DFT results

| compound | symmetry | functional | remark | result |
|---|---|---|---|---|
| tetragonal lithium yttrium plutonium fluoride (Li2YPuF8) | I-4 | r2SCAN shifted to the HSE06 gap | - | refractive index at 589 nm (across c) 1.50; refractive index at 589 nm (along c) 1.52 |
| orthorhombic zinc gallium tantalum nitride (Zn2GaTaN4) | Pmn2_1 | DFT-r2SCAN | - | elastic constant (C11) 295 GPa; elastic constant (C12) 129 GPa; elastic constant (C13) 115 GPa; elastic constant (C22) 267 GPa; elastic constant (C23) 112 GPa; elastic constant (C33) 279 GPa |
| monoclinic manganese iron iodide (MnFeI6) | C2/m | r2SCAN+U+rVV10 | - | nearest neighbours (Fe–I) 2.77 Å; nearest neighbours (Mn–I) 2.79 Å |
| tetragonal terbium nickel boride (TbNiB4) | I4/mmm | DFT-r2SCAN | - | reflectance (450 nm) 42 %; reflectance (550 nm) 48 %; reflectance (633 nm) 49 %; reflectance (650 nm) 50 % |
| triclinic C10H9BrO5 | P-1 | r2SCAN+rVV10 | - | hole mass (at 12° from a) 5.3 m_e; hole mass (at 3° from [01−1]) 6.5 m_e; hole mass (at 23° from [111]) 14 m_e |
| La6Si2Sb | Immm | DFT-r2SCAN | - | formation energy -0.72 eV per atom |
| orthorhombic plutonium aluminum silicide (PuAl2Si2) | Imma | DFT-r2SCAN | - | mean Bader charge (Pu) 0.84 e; mean Bader charge (Al) 0.54 e; mean Bader charge (Si) -0.96 e |
| monoclinic AcSCl | P2_1/c | r2SCAN+rVV10 | - | electron mass (along c) 1.2 m_e; electron mass (along b) 1.6 m_e; electron mass (normal to the bc plane) 10 m_e |
| Sc2MgAl | P4/mmm | DFT-r2SCAN | - | volume 20.9 Å³ per atom |
| triclinic copper iron chromium oxide (CuFeCr2O7) | P1 | r2SCAN+U | - | nearest neighbours (Cr–O) 1.65 Å; nearest neighbours (Fe–O) 1.92 Å; nearest neighbours (Cu–O) 1.94 Å |
| orthorhombic barium iridium germanide (BaIrGe2) | Cmcm | DFT-r2SCAN | - | nearest neighbours (Ir–Ge) 2.55 Å; nearest neighbours (Ba–Ge) 3.33 Å |
| monoclinic silver chromium titanium sulfide (AgCrTiS4) | P2/m | DFT-r2SCAN | - | hole mass (at 21° from [10−1]) 0.30 m_e; hole mass (along b) 1.4 m_e; hole mass (at 19° from [101]) 1.9 m_e |
| tetragonal Gd4Co3Ga16 intermetallic | P4/mmm | DFT-r2SCAN | - | mean Bader charge (Gd) 1.36 e; mean Bader charge (Co) -0.53 e; mean Bader charge (Ga) -0.24 e |
| monoclinic Y5As4Te | C2/m | r2SCAN+rVV10 | metallic, and in good metals electrons carry most of the heat | bulk over shear modulus 1.46; longitudinal sound speed 5.19 km/s; transverse sound speed 3.11 km/s; mean sound speed 3.44 km/s; Debye temperature 349 K; minimum lattice thermal conductivity 0.74 W/(m K) |
| orthorhombic Hf3O3N2 | Cmc2_1 | r2SCAN+SOC | - | valence spin splitting 29 meV; conduction spin splitting 0.00 meV; conduction spin splitting coefficient α 0.08 eV Å |
| triclinic H2Te2S4 | P1 | r2SCAN+rVV10 | - | electron mass (at 23° from [110]) 0.23 m_e; electron mass (at 12° from [1−10]) 2.1 m_e; electron mass (at 9° from the normal to the ab plane) 5.5 m_e |